Simulation summary

formula  space group  case  functional  median mean free path Λ of thermal energy carriers [nm]  median speed of heat-carrying phonons [km/s]  κ-weighted median phonon relaxation time [ps]
Cr23C6-type Co$_{20}$Al$_3$B$_6$  -  evaluated at temperature T = 600 K  r2SCAN  18  3.4  4.1
La$_3$Al$_5$S$_{12}$  Ia$\bar{3}$d  evaluated at temperature T = 600 K  r2SCAN  46  3.0  13
ZnCrTiS4  Imma  at 300 K  r2SCAN  160  3.2  45
TiVO$_3$  R3c  evaluated at temperature T = 600 K  r2SCAN+U  14  4.0  3.0
In$_4$GeS$_3$  I4/mmm  evaluated at temperature T = 300 K  r2SCAN  7.3  2.1  3.6
GeSi  Pmma  evaluated at temperature T = 600 K  r2SCAN  160  3.3  43
Cd$_3$(BO$_3$)$_2$  Pnnm  evaluated at temperature T = 600 K  r2SCAN  13  2.4  4.8
Ca$_3$CrN$_3$  Cmcm  evaluated at temperature T = 600 K  r2SCAN  18  3.7  3.7
12R-Mn3CeBa4O12  -  T/K = 600  r2SCAN+U  3.6  2.4  2.0
DyMoB$_4$  Pbam  evaluated at temperature T = 600 K  r2SCAN  89  4.3  20
CuZn$_2$AlSe$_4$  I$\bar{4}$2m  evaluated at temperature T = 300 K  r2SCAN  160  2.3  59
PdCrTiO$_6$  P4$_2$nm  evaluated at temperature T = 300 K  r2SCAN  20  3.8  3.3
CuMnO$_3$  P$\bar{1}$  evaluated at temperature T = 600 K  r2SCAN+U  24  3.7  5.4
Ca2NBr  R-3m  at 600 K  r2SCAN  5.7  2.9  2.5
K$_2$Li$_{14}$Pb$_3$O$_{14}$  Immm  evaluated at temperature T = 300 K  r2SCAN  29  2.7  9.1
Y$_2$ZnS$_4$ thiospinel  -  evaluated at temperature T = 300 K  r2SCAN  140  2.7  47
MnZrSe$_3$  P2$_1$/m  evaluated at temperature T = 600 K  r2SCAN+rVV10  6.0  1.9  3.0
3R-MoSeS  R3m  evaluated at temperature T = 300 K  r2SCAN+rVV10  140  3.2  32
Sm(SO$_4$)(OH)  P2$_1$/c  evaluated at temperature T = 300 K  r2SCAN  17  2.9  5.1
Y$_3$ONTe$_2$  Pnma  evaluated at temperature T = 600 K  r2SCAN  8.8  1.9  4.5
CsTi$_2$Cl$_7$  P2/c  evaluated at temperature T = 300 K  r2SCAN+U+rVV10  13  1.8  7.5
VCoAs  Pnma  evaluated at temperature T = 600 K  r2SCAN  17  3.2  4.9
MgMnO3  Pnma  at 300 K  r2SCAN+U  33  4.6  6.1
β-BeO  -  evaluated at temperature T = 300 K  r2SCAN  110  6.5  16